Computed values

Task: estimate the LAK with a full core hole on r²SCAN geometries result for an O atom (neighbours Ga at 1.91 Å (which has 4 O), In at 2.18 Å (5 O), In at 2.22 Å (6 O), In at 2.23 Å (6 O)) in a-InGaZnO<sub>4</sub> (low density, 5.24 g/cc) (non-defective cell, melt-quench realization 8, spectrum broadened by 1 eV, photon energies calibrated using the experimental ZnO peak) (remark: such values missed their lab check; a learned potential made the glass).
Answer: onset energy of the oxygen K-edge NEXAFS spectrum at the 0.25 Mb level 531.96 eV, O K-edge XAS centroid (528–548 eV) 538.34 eV, X-ray absorption peak energy E<sub>p</sub> (O K edge, 1st of 2 peaks) 534.5 eV and energy of the 2nd of 2 peaks in the O K-edge XANES 537.7 eV